Computed values

Task: estimate the r2SCAN meta-GGA result for orthorhombic Ba2PdCu3Sb4 (C222) (remark: doubtful).
Answer: electronic density of states near the Fermi level (within about 0.4 eV) 0.369 states/eV per atom

Q: What does r2SCAN meta-GGA give for potassium replacing sodium in triclinic Na2B2Se7 (P-1) (1/8 substitution)?
A: The computed widest band gap in the vicinity of the Fermi level is 1.847 eV and the computed energy of the lowest unoccupied state relative to the highest occupied state is 1.847 eV.

Task: estimate the r²SCAN+SOC result for the (001) surface plane of orthorhombic Hf2ZnC (Cmcm) (8.9 Å slab) (remark: doubtful: it includes the strain energy of another functional's geometry).
Answer: surface energy per unit area 1.87 J/m²

Task: estimate the r2SCAN meta-GGA result for CoNi2Cu (P4/mmm).
Answer: total magnetic moment per atom 0.77 μ_B/atom